Simulation summary

Within rev-vdW-DF2//r²SCAN+rVV10, the ligand transfer F* + HBr → Br* + HF, which hands Br to the added Zr atom (originally bonded to 6 F) on (100) surface of β-ZrF4 with one ZrF4 unit added (cell area 1.54 nm²) (remark: r2SCAN+rVV10 missed its lab check on barriers; a more strongly bound state lies off this path) is found to have a highest overall barrier between any state and a later state, with the desorption step counted of 0.71 eV.
polar o-ZrO2 co-doped on the cation sublattice with Sr (6.25%) and W (6.25%) (zero external stress, single Zr28Sr2W2O64 SQS cell, concerted ferroelectric switching via tetragonal geometry) was studied in DFT (PBEsol) (remark: not checked against measurements), where its reaction energy of polarization switching, E_final − E_initial, without dopant rearrangement equals -11.4 meV per formula unit and its half of the polarisation reversal 2P_s along the c-axis equals 51.4 μC/cm².
oxygen-vacancy–hydrogen complex near the interface of an amorphous La2O3 film on amorphous SiO2 (0.3 angstroms inside the SiO2 (amorphous) from interface 1) was studied in HSE06 hybrid DFT (remark: one site in one model; not checked against measurements), where its binding energy versus interstitial H 3.5 Å into amorphous SiO2, positive if bound, EF at the center of the a-La2O3 band gap equals 0.96 eV.
The band of the rock of CH3 bonded to Si (the highest in wavenumber of 3 such; 3 modes per cell) at the reacting site before the step O-SiMe3* + AlMe3 → O-AlMe2* + SiMe4 (earlier: SiMe3(NMe2) binds at O-H and loses NMe2 as HNMe2) on α-cristobalite SiO2(101) with 4.9 single silanols per nm² (1.6 nm² cell) was studied in r²SCAN+rVV10 (remark: not checked against measurements), where its IR intensity per cell with the field normal to the surface equals 25 km/mol.
gaseous SiH2(AsH3) (name: (arsine)dihydridosilicon) was studied in G0W0@ωB97X-D3(BJ)//ωB97X-D3(BJ), where its ionisation energy of occupied level 1, counted from the highest, degenerate levels grouped equals 8.2 eV, its ionisation energy of occupied level 2, counted from the highest, degenerate levels grouped equals 11.2 eV, its ionisation energy of occupied level 3, counted from the highest, degenerate levels grouped equals 11.3 eV, its ionisation energy of occupied level 4, counted from the highest, degenerate levels grouped equals 14.4 eV and its ionisation energy of occupied level 5, counted from the highest, degenerate levels grouped equals 16.5 eV.
Within DD-PBE0 on HSE06 geometries, Ga on Si's site next to interstitial Mn in diamond cubic Si [Fd-3m] (charge 0, spin 2, about Cs symmetry, nucleus: Si with 4 Si at 2.33 to 2.42 Å and 1 Mn at 2.49 Å, 2.49 Å from the atom with the most spin, mean of 2 alike) (remark: the isotropic part lacks core polarization) is found to have an isotropic HFCC of ²⁹Si of 6.29 MHz and an anisotropic HF interaction constant b for ²⁹Si (defined by A∥ = a + 2b) of 1.13 MHz.
A Ga atom (with a share of the trapped electrons; neighbours O at 1.88, 1.94 and 1.96 Å; nearest metal Ga at 2.59 Å; 1.41 Å from the defect) at an O vacancy (charge 0; the missing O was bonded to 3 Ga and 1 Zn; nearest metals Ga at 1.4 Å, Ga at 1.8 Å, Ga at 2.4 Å, Zn at 2.5 Å and Ga at 3.7 Å) in amorphous In-Ga-Zn oxide (In:Ga:Zn = 1:4:1) was studied in HSE06 on r²SCAN geometries (remark: such values missed their lab check; a learned potential made the glass), where its ⁷¹Ga quadrupolar coupling constant C_Q equals 24.7 MHz and its asymmetry ηQ of the quadrupole coupling tensor equals 0.71.
Within LAK on r²SCAN geometries, a hydroxyl's O at interstitial H (charge +1) in amorphous In-Ga-Zn oxide (In:Ga:Zn = 10:1:1) (remark: such values missed their lab check; a learned potential made the glass; some sites aren't minima in HSE06; some sites include a lasting rearrangement of the glass) is found to have a ¹⁷O NMR quadrupolar coupling magnitude abs(C_Q), averaged over 28 sites of 5.70 MHz, a 28-site minimum of the magnitude of C_Q = eQV_zz/h for O-17 of 3.58 MHz, a largest absolute ¹⁷O quadrupole coupling constant C_Q among 28 sites of 7.28 MHz, a ¹⁷O C_Q magnitude std. dev. (1σ, 28 sites) of 1.09 MHz, an average absolute quadrupolar coupling constant C_Q of O-17, 6 sites bonded to 2 In of 6.31 MHz and a mean absolute ¹⁷O NQCC (C_Q) for the 7 sites with a first coordination shell of 2 In and 1 Zn of 5.67 MHz.
Within r2SCAN meta-GGA, a Ga atom (bonded to 5 O; to 4 O without the defect; 3.86 Å from the defect) at an O vacancy holding one H (charge +1; as H on metal; the missing O was bonded to 3 Ga; nearest metals Ga at 1.7 Å, Ga at 1.9 Å, Ga at 2.2 Å, In at 3.2 Å and Ga at 3.7 Å) in amorphous In-Ga oxide (In:Ga = 1:2) (remark: such values missed their lab check; a learned potential made the glass; includes a lasting rearrangement of the glass; the sign means little, as η is near 1) is found to have a ⁷¹Ga quadrupolar coupling constant C_Q of -18.3 MHz and an asymmetry ηQ of the quadrupole coupling tensor of 0.91.
the fourth transition state for breaking the Hf-O bond of Hf(OH)3-OHf(OH)3 by H3PO4 in water, with Hf(OH)3-OHf(OH)3 as a cluster model of HfO2 (1 further explicit water, etchant at 1 mol/L, a path on which the metal first binds the new group; at this point: Hf-O breaks) was studied in B3LYP-D4/C-PCM, where its length of the Hf–O bond to the leaving group equals 3.153 Å and its imaginary-mode frequency νi (magnitude) equals 90 cm-1.
an O vacancy near the interface of amorphous HfO2 on amorphous In2O3 (0.6 Å into the amorphous In2O3 from interface 1, at a site bonded to 1 Hf + 2 In) was studied in HSE06 hybrid DFT (remark: one site in one model; a lower state of another sort isn't counted; a lower structure may be missing; this method missed its lab check), where its spacing of the (q/q−1) and (q+1/q) charge transition levels, U_eff = ε(q/q−1) − ε(q+1/q), at q = +1 equals -0.93 eV.
Within HSE06-D3(BJ) on r²SCAN+rVV10 geometries, a bilayer of H-WSeTe (Te-W-Se from the bottom) on H-WSeTe (Se-W-Te from the bottom) sliding from AbA BcB to AbA CaC stacking (stacking order: bottom → top, anions: uppercase) (remark: not checked against measurements) is found to have a change in the electrostatic potential discontinuity, top-side minus bottom-side vacuum of 55.9 mV and a switchable 2D polarisation (half the magnitude of the change in vertical dipole per unit area) of 0.248 pC/m.
The etch step O3(g) → O (on 1 S) + O2 (near the surface, with no covalent bond to it) (O3 breaking its O-O bond) on one-layer WS2 (cell area 1.39 nm²) was studied in r²SCAN+rVV10, where its q_Bader(S, reacting atom) at the TS equals -0.37 e.
A nearest-neighbor C(i)–Ti(Si) pair in 4H-SiC [P63mc] (4H polytype, charge -1, spin 1/2, on the quasi-cubic site of Si, about Cs symmetry, nucleus: Ti with 5 C at 1.91 to 2.09 Å, part of the defect, 1.91 Å from the atom with the most spin) was studied in r²SCAN on HSE06 geometries (remark: transition-metal guests' couplings missed their lab check; the orbital term is left out, and may be large; in a test radical the isotropic part was over 25% off the all-electron value), where its dipolar hyperfine constant T for ⁴⁷Ti (A∥ = a_iso + 2T) equals 2.21 MHz.
A surface Pt atom (bonded to 2 H and 9 Pt; 0.1 Å above the adsorbate-free surface's top heavy atom; one of 2 alike) beside reacted Si2H6 (split into 2 × SiH (on Pt) and 4 × H (on Pt)) on bare Pt(111) surface (θ = 0.94 nm⁻²) was studied in r²SCAN+rVV10 (remark: other products may be lower), where its distance from Pt to its nearest bonded H neighbour equals 1.85 Å, its longest Pt-H bond distance equals 1.87 Å, its min. Pt-Pt bond distance equals 2.69 Å and its largest bond length d(Pt–Pt) equals 2.87 Å.
The band of the C-H stretch of CH3 bonded to Si and W (the lower in wavenumber of 2 such; 2 modes per cell) at the reacting site after the step SiMe3(NMe2) → SiMe3* + NMe2* on pristine W(110) (simulation cell of 1.1 nm²) was studied in DFT (PBEsol) (remark: the product may have lower forms), where its average length of the stretching bonds equals 1.153 Å.
The reaction H2(g) + C2H5* → H* + C2H6(g) (exchange with a surface group; the molecule's H atom bonds to the surface group's C atom, and the rest of the molecule stays on the surface) at a surface Ga atom on otherwise bare GaN(11-20) (next to an H-covered N atom, in-plane cell area 1.14 nm²) was studied in r²SCAN+rVV10 (remark: not checked against measurements), where its adsorption energy before reaction (negative if bound) equals -0.18 eV, its reaction energy with both reactants and products at infinite separation equals 0.28 eV, its ΔE_rxn from the separated reactants to the separated products, at the most favourable site found equals -0.28 eV, its ΔE_rxn from the separated reactants to the adsorbed products, prior to desorption equals -0.16 eV and its energy needed to release the adsorbed product into the gas phase equals 0.44 eV.
Within HSE06 hybrid DFT, In on Si's site near the interface of pseudomorphic Si0.75Ge0.25 on Si(001) (2.0 Å into the Si from interface 1, Si coordination 4) (remark: one site in one model; this method missed its lab check) is found to have an isotropic 29Si hyperfine parameter at the most spin-polarized atom in charge state 0 of -18.0 MHz.
a free-standing (110) film of 8 cation layers cut from polar orthorhombic (Pca21) Hf0.5Zr0.5O2 (polar axis c, Hf and Zr in alternate planes, with 1 × (O added as a peroxide) on each face per 37 Å² cell) was studied in r²SCAN+rVV10 (remark: not checked against measurements), where its polar displacement in the middle of the film as a fraction of the bulk value, along the bulk displacement direction equals 91 %, its magnitude of the cation off-centring relative to the anions, parallel to the surface, at the centre of the film equals 0.262 Å and its out-of-plane polar displacement of cations relative to anions at the film centre (magnitude) equals 0.000 Å.
Within r²SCAN ΔSCF, a Zn atom (with a share of the trapped electrons; neighbours O at 1.91, 2.01 and 2.17 Å; nearest metal Ga at 2.39 Å; 1.48 Å from the defect) at an O vacancy with one H 3.5 Å away (charge -1; as H on metal; the missing O was bonded to 1 Ga and 3 Zn; the metals nearest to the vacant site are Zn at 1.5 Å, Ga at 1.7 Å, Zn at 2.0 Å, In at 3.3 Å and Ga at 3.5 Å) in amorphous 3:2:1 indium-gallium-zinc oxide (remark: not checked against measurements; a learned potential made the glass; metals trap two of the electrons, and in HSE06 such forms are almost never as stable as charge +1; without the cell's charged background, about 0.2 eV higher per unit of positive charge) is found to have a ΔEB(Zn 2p) with respect to the pristine-film Zn average of 0.11 eV.
Within HISS, an O vacancy near the interface of ZrO2/SiO2 on Si(001) (2.7 Å into the amorphous SiO2 from interface 3, the second interface of SiO2 with ZrO2, at a site bonded to 1 Si + 1 Zr, Fermi level at the VBM of Si, against O2 molecules) (remark: one site in one model; not checked against measurements) is found to have a ΔHf (q = +1) of 5.96 eV and a ΔHf (q = 0) of 6.62 eV.
the P-4m2 phase of GaAlAs2 with zinc substituted for 6.25% of its gallium atoms (6.8×10²⁰ dopants per cm³) (ordered alloy, periodically repeated neutral dopants, lattice constants fixed at the undoped r2SCAN values, no SOC) was studied in LAK on r²SCAN geometries (remark: not checked against measurements), where its Ω_cell × rms hole–dopant matrix element Mkk′ for k and k′ 0.55 Å⁻¹ apart at 0.21 eV from the band edge equals 9 eV Å³.
Within HSE06 (relaxed in HSE06), F on O's site in amorphous Ga-Zn oxide (Ga:Zn = 5:1) (at an O site originally bonded to Ga at 1.85 Å, Ga at 1.85 Å, Ga at 1.89 Å) (remark: a learned potential made the glass; not checked against measurements; one site in one model; it settled at another place or with other bonds) is found to have a Fermi level, counted upwards from the conduction band minimum, at which the ion takes two electrons and parts into a neutral O vacancy and a distant ion (charge +1) of -0.22 eV.
Within r²SCAN+rVV10, diamond(111), with one H on each top C atom, after adsorbing 2.3 HF per nm² (cell area 0.88 nm²) (remark: a rebuilt layer, which a real surface needn't reach; from a provisional projection) is found to have a pre-modification mean ICOHP of the C-C back bonds that survive, at surface C that becomes bonded to 1 added F of -10.78 eV and a post-modification mean ICOHP of surviving C-C back bonds at surface C bonded to 1 added F of -10.42 eV.
A nearest-neighbor Si(Zr)–Ge(Zr) pair in monoclinic ZrO2 (charge +1, spin 1/2, about C1 symmetry, nucleus: Zr with 7 O at 2.00 to 2.44 Å, 2.12 Å from the atom with the most spin) was studied in DD-PBE0 on HSE06 geometries (remark: the isotropic part lacks core polarization), where its b(⁹¹Zr) (axial hf coupling, A∥ = a + 2b) equals 0.71 MHz.
A nearest-neighbor v(O)–Al(Hf) pair in HfO2 [Pca21] (charge 0, spin 1/2, on the O site with 4 Hf at a mean 2.18 Å, about C1 symmetry, nucleus: O with 3 Hf at 2.04 to 2.15 Å, 5.09 Å from the atom with the most spin) was studied in PBEsol on HSE06 geometries (remark: the electron may be partly the host's own), where its isotropic hyperfine parameter a for ¹⁷O equals -9.66 MHz, its anisotropic part b of the ¹⁷O hyperfine interaction (A∥ = a_iso + 2b) equals -1.88 MHz, its CQ(¹⁷O) equals 1.85 MHz and its atomic spin population (Voronoi partitioning) equals 0.014 electrons.
Within r2SCAN meta-GGA, threefold-coordinated Si atom bonded to two Si and one O, close to the HfO2/Si(001) interface (0.6 Å into the Si from interface 2, the lower (001) face of Si against HfO2, total charge 0, reaction: Si• + H2 → Si-H + H) (remark: one path at one site in one model; the same calculation in HSE06 missed its lab check) is found to have an energy of the separated products relative to the separated reactants of 1.06 eV.
SiI3OC(CH3)(CHC(CH3)(O))* → acac* + SiI3* on Co/Si-terminated CoSi2(110) (acac: acetylacetonate) was studied in harmonic transition-state theory on optB88-vdW//rev-vdW-DF2 (remark: the same calculation in rev-vdW-DF2 missed its lab check on barriers; a lower, chelated state may have been missed; a lower path, on which other bonds change too, may exist), where its base-10 logarithm of the forward reaction rate constant in s⁻¹ at 200 °C equals 7.8, its base-10 logarithm of the forward reaction rate constant in s⁻¹ at 300 °C equals 8.7 and its base-10 logarithm of the forward reaction rate constant in s⁻¹ at 400 °C equals 9.4.
Within r²SCAN+rVV10, a Si dangling bond (backed by three C) near the interface of SiO2 on the polar faces of 4H-SiC (0.8 Å into the 4H-SiC from interface 1, the Si face, (0001), of 4H-SiC against SiO2, total charge 0, reaction: Si• + H2S → Si-SH + H) (remark: one path at one site in one model; more than one step, with one saddle converged; not checked against measurements) is found to have a forward reaction barrier of 1.58 eV.
a single Cu adatom on Al(111) with Zr in a quarter of its top layer was studied in DFT (PBEsol) (remark: not checked against measurements; the adatom is metastable, as it's lower once it enters or rearranges the surface; the added element's arrangement is assumed), where its adatom migration barrier for hopping in the most favorable direction equals 0.098 eV.
Within HISS, an As dangling bond (backed by one As, one Ga and one In) near the interface of Al2O3 on As-terminated In0.5Ga0.5As(001) (1.4 Å into the In0.5Ga0.5As from interface 2, the lower As-terminated (001) face of In0.5Ga0.5As against Al2O3, total charge 0, reaction: among the atoms of As-H + HCl, a step that breaks As-H, As-H and Ga-As and forms As-As and H-H) (remark: one path at one site in one model; a more direct path may be much lower; not checked against measurements) is found to have a transition-state energy relative to the isolated neutral passivated site and gas-phase HCl of 1.49 eV.
Within r2SCAN meta-GGA, a Zn atom (neighbours O at 1.89, 1.92, 1.97 and 2.03 Å; nearest metal Zn at 2.81 Å) in amorphous Ga-Zn-O with Ga:Zn = 1:5 (defect-free, melt-quenched sample 3) (remark: not checked against measurements; a learned potential made the glass) is found to have an initial-state ΔBE(Zn 1s) vs. the Zn mean in the defect-free film of -0.69 eV.